{"compound": "CuIn2Sb2", "space_group": "P21/c, monoclinic", "method": "GGA-PBEsol", "remark": "without LO-TO splitting", "maximum zone-center phonon frequency (no LO-TO splitting) [cm-1]": 178}
{"compound": "Cs4Rb4TeSe3", "space_group": "I4mm", "method": "HSE", "remark": "doubtful: it includes the strain energy of another functional's geometry", "energy of mixing ΔE_mix (reference states: CsRbTe and CsRbSe, both in space group P4/nmm) [meV per atom]": 5.444}
{"compound": "Ca2Pt3CuAs4", "space_group": "C222, orthorhombic", "system": "Pb_As (site 2 of 3), 1 in every 12 substituted", "method": "GGA-PBEsol", "DOS within ~0.4 eV of E_F [states/eV per atom]": 0.378}
{"compound": "L12 TiAl3", "space_group": "Pm-3m", "system": "(111) surface, 4.6 Å film", "method": "LDA (VWN)", "calculated energy gap [eV]": 0.00, "lab value": "bulk TiAl3 (phase not stated): band gap = 0 eV (metallic, no gap)"}